Simulation summary

At the DFT-PBEsol level, monoclinic NaSnH [P2$_1$/m, No. 11] shows a shear modulus (VRH average) of 12.44 GPa, a Hill Young's modulus E$_H$ of 31.04 GPa, a Poisson's ratio (Hill) of 0.248, an aggregate compressional wave velocity V$_P$ of 3.131 km s⁻¹, a transverse wave speed c$_T$ in a polycrystalline solid of 1.813 km s⁻¹ and a Debye temperature from elastic constants of 217.6 K. At the SevenNet-l3i5 (machine-learned potential) level, rhombohedral LiNbF$_6$ (lithium hexafluoroniobate) [R$\bar{3}$, No. 148] (remark: doubtful) shows a shear modulus (VRH average) of 18.06 GPa, a Hill Young's modulus E$_H$ of 44.42 GPa, an elastic constant C$_{11}$ of 50.21 GPa, an elastic constant C$_{12}$ of 14.22 GPa, an elastic constant C$_{13}$ of 17.69 GPa and an elastic constant C$_{33}$ of 46.95 GPa. At the PET-OMAD-S (machine-learned potential) level, orthorhombic Sc$_2$Zr$_6$AsP$_3$ [Amm2, No. 38] shows a shear modulus (VRH average) of 63.94 GPa, a Hill Young's modulus E$_H$ of 163.6 GPa, a Poisson's ratio (Hill) of 0.279, an aggregate compressional wave velocity V$_P$ of 5.858 km s⁻¹, a transverse wave speed c$_T$ in a polycrystalline solid of 3.244 km s⁻¹ and a Debye temperature from elastic constants of 408.0 K. According to PET-OMat-S (machine-learned potential), orthorhombic CrIr$_2$Co [Pmmn, No. 59] has a shear modulus (VRH average) of 147.9 GPa, a Hill Young's modulus E$_H$ of 377.6 GPa, a Poisson's ratio (Hill) of 0.276, an aggregate compressional wave velocity V$_P$ of 5.433 km s⁻¹, a transverse wave speed c$_T$ in a polycrystalline solid of 3.021 km s⁻¹ and a Debye temperature from elastic constants of 429.4 K. At the DFT (LDA) level, 1T-zirconium diselenide [P$\bar{3}$m1, No. 164] (at 0.5 GPa) shows a shear modulus (VRH average) of 29.37 GPa, a Hill Young's modulus E$_H$ of 71.44 GPa, an elastic constant C$_{11}$ of 115.9 GPa, an elastic constant C$_{12}$ of 24.19 GPa, an elastic constant C$_{13}$ of 13.17 GPa and an elastic constant C$_{33}$ of 63.46 GPa. According to SevenNet-l3i5 (machine-learned potential), monoclinic Au$_3$Cu$_4$In$_2$ [C2/m, No. 12] has a shear modulus (VRH average) of 13.72 GPa, a Hill Young's modulus E$_H$ of 39.53 GPa, a Poisson's ratio (Hill) of 0.440, an aggregate compressional wave velocity V$_P$ of 3.231 km s⁻¹, a transverse wave speed c$_T$ in a polycrystalline solid of 1.057 km s⁻¹ and a Debye temperature from elastic constants of 141.7 K. According to PET-OMat-S (machine-learned potential), cubic TaTi$_2$ [Fd$\bar{3}$m, No. 227] has a shear modulus (VRH average) of 12.76 GPa, a Hill Young's modulus E$_H$ of 36.95 GPa, an elastic constant C$_{11}$ of 148.8 GPa, an elastic constant C$_{12}$ of 101.8 GPa, an elastic constant C$_{44}$ of 8.28 GPa and a Poisson's ratio (Hill) of 0.448. According to PET-OMAD-S (machine-learned potential), trigonal Ga$_5$AlN$_3$As$_3$ [P3m1, No. 156] has a shear modulus (VRH average) of 36.92 GPa, a Hill Young's modulus E$_H$ of 98.27 GPa, an elastic constant C$_{11}$ of 133.9 GPa, an elastic constant C$_{12}$ of 72.61 GPa, an elastic constant C$_{13}$ of 66.36 GPa and an elastic constant C$_{33}$ of 205.5 GPa. At the SevenNet-0 (machine-learned potential) level, monoclinic HfTiNb$_2$Si$_8$ [P2, No. 3] shows a shear modulus (VRH average) of 57.02 GPa, a Hill Young's modulus E$_H$ of 151.7 GPa, a Poisson's ratio (Hill) of 0.330, an aggregate compressional wave velocity V$_P$ of 6.204 km s⁻¹, a transverse wave speed c$_T$ in a polycrystalline solid of 3.125 km s⁻¹ and a Debye temperature from elastic constants of 422.2 K. According to PET-OMat-S (machine-learned potential), trigonal LaErLi$_2$Si$_2$ [P$\bar{3}$m1, No. 164] has a shear modulus (VRH average) of 47.36 GPa, a Hill Young's modulus E$_H$ of 112.4 GPa, an elastic constant C$_{11}$ of 128.8 GPa, an elastic constant C$_{12}$ of 25.68 GPa, an elastic constant C$_{13}$ of 31.12 GPa and an elastic constant C$_{33}$ of 105.2 GPa. According to PET-OMat-S (machine-learned potential), Fe9Al2Pt [P-3m1] has a shear modulus (VRH average) of 36.71 GPa, a Hill Young's modulus E$_H$ of 101.3 GPa, an elastic constant C$_{11}$ of 240.7 GPa, an elastic constant C$_{12}$ of 110.6 GPa, an elastic constant C$_{13}$ of 77.42 GPa and an elastic constant C$_{33}$ of 259.8 GPa. At the MACE-MPA-0 (machine-learned potential) level, monoclinic Sc$_3$Zr$_2$Co$_2$ [C2/m, No. 12] shows a shear modulus (VRH average) of 35.62 GPa, a Hill Young's modulus E$_H$ of 93.05 GPa, a Poisson's ratio (Hill) of 0.306, an aggregate compressional wave velocity V$_P$ of 4.921 km s⁻¹, a transverse wave speed c$_T$ in a polycrystalline solid of 2.602 km s⁻¹ and a Debye temperature from elastic constants of 321.1 K.